Calculations on monoclinic C5GeSi5Sn [Cm, #8] with GGA-PBEsol yield a ΔEf of 0.24 eV per atom.
Calculations on tetragonal CaO2RuTe [P4/mmm, #123] with GGA-PBE (remark: doubtful) yield a spin polarization ratio near the Fermi energy of 20.11 % and a largest local magnetic moment (spin contribution) of 0.356 Bohr magnetons.
With PET-OMAD-S (machine-learned potential), we obtain for orthorhombic C4MoNbW2 [Pmm2, #25] (at 5 GPa) an atomic volume of 10.4 A^3/atom.
With GGA-PBEsol, we obtain for CdZn3Te4 [Pm] an average Te-site bond length (4 nearest neighbors) of 2.670 Å.
With SevenNet-0 (machine-learned potential), we obtain for B2 cesium bromide an atomic volume of 42.5 A^3/atom.
Calculations on tetragonal CoNO2Sr [P4/mmm, #123] (+2.4% uniaxial strain along [110], other dimensions held) with GGA-PBEsol (remark: doubtful) yield a spin polarization ratio near the Fermi energy of -42.25 % and a largest local magnetic moment (spin contribution) of 0.426 Bohr magnetons.
With GGA-PBEsol, we obtain for hexagonal Al2O5Zn2 [P63/mmc, #194] (-2% biaxial strain in the (10-10) plane) a mh* (harmonic average over directions) of 1.804 m_0, a strain energy of 7.258 meV per atom and a direction-averaged in-plane stress σip (positive for tension) of -5.492 GPa.
Calculations on rhombohedral C2CoNiO6 [R-3, #148] with PET-OMat-S (machine-learned potential) yield a second-order elastic constant C44 of 51.77 GPa.